Computed values

Compound, Case, Theory, Remark, "Saturated surface coverage, with filling stopped when sites run out or the energy gain per further molecule is more than 0.5 eV below that of the first [molecules per nm²]"
amorphous SiO2 with 4.1 OH per nm², "inhibitor layer of ethanol (bound by EtOH + OH* → C2H5O* + H2O), 1.45 nm² cell", HSE06-D3(BJ)//r²SCAN+rVV10, r2SCAN+rVV10 missed its lab check on layers' densities and losses; one patch of a glass that a learned potential made; the slab has a lower form; this layer may not form, 3.4
a-HfO2 slab with 6.7 surface OH per nm², "inhibitor layer of chlorotrimethylsilane (bound by SiMe3Cl + H* → SiC3H9* + HCl), simulation cell cross-section 1.19 nm²", HSE06-D3(BJ)//r²SCAN+rVV10, r2SCAN+rVV10 missed its lab check on layers' densities and losses; one patch of a glass that a learned potential made, 2.5